Calculated properties

a-InGaZnO₄ obtained at a quenching rate of 3 K ps⁻¹, O atom (bonded to 2 In and 2 Zn at 1.97 to 2.21 Å), non-defective cell, melt-quench realization 8
functional: HSE06 on r2SCAN geometries
remark: such values missed their lab check; a learned potential made the glass
¹⁷O quadrupole coupling C_Q (eQV_zz/h): 1.16 MHz